- vacant N site near the boundary between Al2SiO5 and GaN(0001), 4.1 Å into the GaN from interface 1, the Ga face, (0001), of GaN against Al2SiO5, total charge +1, reaction: the N vacancy + H2 → 2 H on its cations: HISS + transition-state theory with a kT/h prefactor (remark: one path at one site in one model; the H2 is bound to the site; more than one step, with one saddle converged; not checked against measurements) common logarithm of the zero-point-corrected back-reaction rate in s⁻¹ at 125 °C -12.8, common logarithm of the zero-point-corrected back-reaction rate in s⁻¹ at 400 °C -2.0
- the reaction MoO2Br2* → MoOBr2* + O* on Si-terminated Mo3Si(110) precovered with 3.7 N(CH3)2 per nm², 1.35 nm² cell: RPBE//rev-vdW-DF2 (remark: the layer rearranges into a higher form than its reference, and a lower one may exist; the search may have missed a lower arrangement of the layer; the reactant is unbound in this method, so this means little) ETS − EIS, with the adsorbed reactant as initial state 0.48 eV
- HZO (Pc, #7), nearest-neighbor N_O–Y_Zr pair, polar orthorhombic phase, alternating Hf/Zr (001) layers, charge state +2, O site coordinated by 2 Hf (2.04–2.13 Å) and 1 Zr (2.17 Å): DFT-r2SCAN (remark: such values missed their lab check, which had only other elements; the frozen core may make Hf's shifts 10 to 20% too large) initial-state ΔBE(Hf 4f) vs. defect-free crystal (single atom at r = 2.4 Å from defect center) -0.04 eV, initial-state ΔBE(Hf 4f) vs. defect-free crystal (single atom at r = 2.6 Å from defect center) 0.23 eV
- hexagonal lanthanum oxide, nearest-neighbor Hf_La–V_O pair, charge 0, spin 1/2, on the O site with 4 La at a mean 2.39 Å, about Cs symmetry, nucleus: La with 6 O at 2.34 to 2.76 Å, 3.86 Å from the atom with the most spin: PBEsol on HSE06 geometries (remark: hardly checked against measurements for such a metal; this charge is never the stable one; the orbital term is left out, and may be large; the isotropic part lacks core polarization) A_iso(¹³⁹La) 59.4 MHz, axial component T of the ¹³⁹La A-tensor (A∥ = a_iso + 2T) 11.3 MHz
- a free-standing (111) film of 6 cation layers cut from cubic (fluorite, Fm-3m) CeO2, 1×2 cell, bare, doped with 2 Y for Ce and 1 O vacancy per 102 Å² cell, dopants in the outermost cation layer: PBEsol on r2SCAN+rVV10 geometries (remark: the same calculation in r2SCAN+rVV10 missed its lab check) E_seg (vs. film center, negative = favorable) -0.071 eV per Y
- gallium nitride, nearest-neighbor B_Ga–Ga_i pair, charge 0, spin 1/2, about Cs symmetry, nucleus: Ga with 3 N at 1.93 to 1.95 Å and 1 B at 2.02 Å, 2.74 Å from the atom with the most spin: PBEsol on HSE06 geometries (remark: the isotropic part lacks core polarization) ⁶⁹Ga isotropic hyperfine coupling 857 MHz, dipolar hyperfine coupling T(⁶⁹Ga) (A∥ = A_iso + 2T) 57.0 MHz
- reaction Co(acac)3* → Co(acac)2* + acac* on Si-terminated CoSi2(111) precovered with 16.1 Si per nm², 1.49 nm² cell, acac: acetylacetonate: optB88-vdW//rev-vdW-DF2 (remark: the same calculation in rev-vdW-DF2 missed its lab check on clean surfaces' barriers; the barrier may be far too high, as the path may not begin at the reactant's lowest pose; DFT didn't follow the whole path) ETS − EIS, with the adsorbed reactant as initial state 1.73 eV, Ea,app (from the gas-phase reactant) -0.22 eV
- bare InAs(110), surface In atom (bonded to 3 As, and to Cl of the adsorbate; 0.3 Å below the adsorbate-free surface's top heavy atom) beside the adsorbed product of the step TiCl4 → TiCl3* + Cl*, coverage 0.64 per nm²: PBEsol ΔSCF on r2SCAN+rVV10 geometries (remark: its lab check passed, but had no case like this; the product may have lower forms) ΔEB(In 3d5/2) relative to the substrate line 0.09 eV
- molybdenum (Im-3m, #229), random substitution of molybdenum by niobium, defect-to-lattice-site ratio 6.0:100, frozen ions, orientationally averaged: r2SCAN + Kubo-Greenwood on PBEsol geometries residual electrical resistivity 2.0 uOhm cm, ratio of residual resistivity ρ0 to defect content 0.33 μΩ cm per % of sites
- a Si vacancy with added 2 H near the interface of SiO2 on the polar faces of 4H-SiC, 0.7 Å into the 4H-SiC from interface 1, the Si face, (0001), of 4H-SiC against SiO2: HISS (remark: one site in one model; includes a wider rearrangement of the stack; its rebonding leaves an atom further out short of a bond; a broken-symmetry spin state; not checked against measurements) Eb relative to 2 free H atoms (positive if bound), at fixed charge q = -1 8.49 eV
- gaseous CdS, name: cadmium monosulfide: binary-encounter-Bethe (BEB) theory on G0W0 levels//ωB97X-D3(BJ) (remark: not checked against measurements) incident electron energy at maximum ionization cross section 58 eV
- PdSi (Pnma), free-standing 1.23 nm thick (001) film, 16 atomic layers, both faces Si-terminated and cut 0.73 Å above the next Pd layer, 300 K, current along [010]: DFT-r2SCAN (remark: not checked against measurements) ballistic conductance per unit width for a Fermi level shift of -0.2 eV 8.07 G₀/nm, ballistic conductance per unit width for a Fermi level shift of -0.1 eV 8.29 G₀/nm, ballistic conductance per unit width for a Fermi level shift of +0.1 eV 8.98 G₀/nm, ballistic conductance per unit width for a Fermi level shift of +0.2 eV 7.90 G₀/nm
- amorphous In-Zn-O with In:Zn = 1:3, Zn atom (bonded to 4 O; 3.36 Å from the defect) at an O vacancy holding one H (charge +1; as H on metal; the missing O was bonded to 4 Zn; nearest metals Zn at 1.9 Å, Zn at 2.0 Å, Zn at 2.1 Å, Zn at 2.7 Å and Zn at 3.4 Å): DFT-r2SCAN (remark: such values missed their lab check; a learned potential made the glass) C_Q (e²qQ/h) of ⁶⁷Zn 31.4 MHz, ηQ 0.71
- diplatinum silicide (I4/mmm, #139), suspended 0.45 nm diameter [001]-oriented nanowire, 6-atom Pt4Si2 repeat unit: PBEsol + non-self-consistent spin-orbit coupling on rescaled r2SCAN geometries (remark: partly reconstructed from the ideal cut) calculated energy gap 0.06 eV
- SiO2(101) (α-cristobalite, 4.9 NH2/nm²), reaction N-H* + SiH2(NEt2)2 → N-SiH2(NEt2)* + HNEt2 (first ligand exchange), cell area 1.63 nm²: transition-state theory on r2SCAN+rVV10 (remark: this method missed its lab check on barriers; the surface is metastable, as it has a lower form) log10 of the rate constant (s⁻¹) for reaction from the adsorbed state at 100 °C -6.2, log10 of the rate constant (s⁻¹) for reaction from the adsorbed state at 200 °C -2.3, log10 of the rate constant (s⁻¹) for reaction from the adsorbed state at 300 °C 0.3, log10 of the rate constant (s⁻¹) for reaction from the adsorbed state at 400 °C 2.0
- dissociation of adsorbed SiClN(CH3)2 to adsorbed SiN(CH3)2 and Cl on Sc/Si-terminated ScSi(010) (unit cell with c < a < b): r2SCAN+rVV10//rev-vdW-DF2 (remark: the same calculation in rev-vdW-DF2 missed its lab check; the saddle is mainly another motion than the bond's breaking) ETS − EIS, with the adsorbed reactant as initial state 0.03 eV
- amorphous Ga-Zn oxide (Ga:Zn = 2:1), O atom (bonded to 1 Ga and 3 Zn; 2.39 Å from the defect) at interstitial H (charge -1; as H on metal; nearest metals Ga at 1.7 Å, Ga at 1.8 Å, Zn at 2.7 Å, Zn at 3.0 Å and Ga at 3.1 Å): HSE06 on r2SCAN geometries (remark: such values missed their lab check; a learned potential made the glass; usually not the lowest form at this charge) oxygen-17 quadrupolar coupling C_Q 2.13 MHz
- H-passivated Si(001)-2×1, band of the wag of SiH2 bonded to two Si (2 modes per cell) at the reacting site before the step H* + H* → H2(g) (with both atoms from the first of two neighbouring top atoms that aren't dimerised (SiH-H and SiH-H); each site atom also has an outer H), 2.4 nm² surface cell: r2SCAN+rVV10 (remark: not checked against measurements) surface-normal component of the infrared intensity per cell 0.0 km/mol
- amorphous Ga-Zn-O with Ga:Zn = 1:1, O atom (bonded to 1 Ga and 3 Zn; 2.76 Å from the defect) at interstitial H (charge -1; as H on metal; nearest metals Zn at 1.7 Å, Zn at 1.7 Å, Zn at 2.8 Å, Zn at 3.1 Å and Ga at 3.2 Å): LAK on r2SCAN geometries (remark: such values missed their lab check; a learned potential made the glass; usually not the lowest form at this charge) oxygen-17 quadrupolar coupling C_Q 2.95 MHz
- adsorbate-free TiN(100), band of the antisymmetric Ti-N stretch of N bonded to Mo and five Ti (the lower in wavenumber of 2 such; one mode per cell) at the reacting site after the step MoO2Cl2 → MoO2Cl* + Cl*, 1.2 nm² surface cell: r2SCAN+rVV10 (remark: such values missed their lab check in r2SCAN+rVV10; the product may have lower forms) ω_harm 526 cm⁻¹
- lithium- and phosphorus-codoped wurtzite AlN, with 16.7% and 16.7% of cation sites occupied, respectively, fully relaxed, one Al32Li8P8N48 SQS, uniform switching through the layered hexagonal (P6_3/mmc) structure: DFT-r2SCAN (remark: not checked against measurements) ferroelectric switching energy barrier 223.3 meV per formula unit, end-point energy difference of the switching path (final minus initial) at fixed dopant arrangement 3.7 meV per formula unit, Ps along c (ΔP/2) 137.4 μC/cm²
- surface reaction C2H5* + O* ⟶ CH3CH* + OH* on the Rh(100) slab: RPBE//rev-vdW-DF2 E_act vs. separately adsorbed reactants 0.84 eV
- gas-phase proton-transfer reaction SnClI + HI → SnI2 + HCl: PW6B95-D3(BJ)//ωB97X-D3(BJ) ΔH of reaction at 298 K -18.0 kJ/mol
- diffusion of carbon along a Σ7 (321)[-111] symmetrical tilt grain boundary in face-centered cubic copper: DFT-PBEsol (remark: the same calculation in r2SCAN missed its lab check) segregation energy relative to the most stable site in bulk Cu (negative = favourable) -0.74 eV